We ran optB86b-vdW on r2SCAN geometries on Ta in solid solution in HfN in No. 225 (rich limits set by the pure elements or spontaneous vacancies, ignoring other compounds) (remark: the same calculation in r2SCAN missed its lab check) and found that its Hf-rich equilibrium activation enthalpy of diffusion via V_Hf, with its most stable site as the zero of energy is 6.25 eV and its equilibrium E_a for Hf-vacancy-assisted diffusion from the ground-state site, N-rich is 4.59 eV.